cubic V2MnFe (Fm-3m) by WC (remark: doubtful) => density of states within about 0.2 eV of the Fermi level 1.026 states/eV per atom, mean Fermi velocity 2.423 10⁵ m/s, spin polarisation near the Fermi level 37.36 %, largest spin moment on one atom 1.544 μB
cubic VSn (P213) by r2SCAN meta-GGA => density of states within about 0.2 eV of the Fermi level 0.649 states/eV per atom, energy relative to the P6/mmm structure 189.4 meV/atom
WRh5 (P-62m) by HISS => density of states within about 0.2 eV of the Fermi level 0.623 states/eV per atom
MoMnFeAl (P4mm), +3.6% biaxial strain in the (100) plane, other dimensions held by r2SCAN meta-GGA => density of states within about 0.2 eV of the Fermi level 0.383 states/eV per atom, mean Fermi velocity 2.592 10⁵ m/s, energy relative to the unstrained cell 49.50 meV/atom, mean in-plane stress, positive in tension 16.35 GPa
tetragonal SrRhCoP2 (I-4m2) by PBEsol+SOC => density of states within about 0.2 eV of the Fermi level 0.780 states/eV per atom
orthorhombic WCo2 (Cmcm) by HSE06 hybrid DFT => density of states within about 0.2 eV of the Fermi level 0.677 states/eV per atom
LaY4Cu (P4/mmm), on the lattice of LaY4Ag by r2SCAN meta-GGA => density of states within about 0.2 eV of the Fermi level 1.597 states/eV per atom, Drude plasma energy (mean over directions) 3.237 eV, Drude plasma energy (in the basal plane) 3.584 eV, Drude plasma energy (along c) 2.396 eV, resistivity times mean free path, ρλ (mean over directions) 13.87 10⁻¹⁶ Ω m², resistivity times mean free path, ρλ (in the basal plane) 12.36 10⁻¹⁶ Ω m²
tetragonal Al3NSb2 (I-4m2) by HSE06 hybrid DFT => density of states within about 0.2 eV of the Fermi level 0.048 states/eV per atom
tetragonal Pd5Cu (P4/mmm) by vdW-DF-cx => density of states within about 0.2 eV of the Fermi level 1.767 states/eV per atom
CoLi7 (I4/mmm) by optB86b-vdW => density of states within about 0.2 eV of the Fermi level 0.593 states/eV per atom, spin polarisation near the Fermi level -33.66 %, largest spin moment on one atom 1.532 μB
hexagonal TiNiIn (P63/mmc), on the lattice of TiPtIn by DFT (PBEsol) => density of states within about 0.2 eV of the Fermi level 0.837 states/eV per atom, largest spin moment on one atom 0.000 μB, Drude plasma energy (mean over directions) 4.227 eV, Drude plasma energy (in the basal plane) 2.586 eV, Drude plasma energy (along c) 6.342 eV, resistivity times mean free path, ρλ (mean over directions) 10.48 10⁻¹⁶ Ω m²
tetragonal ZrVW (P4/nmm), on the lattice of TiVW by HSE06 hybrid DFT => density of states within about 0.2 eV of the Fermi level 0.813 states/eV per atom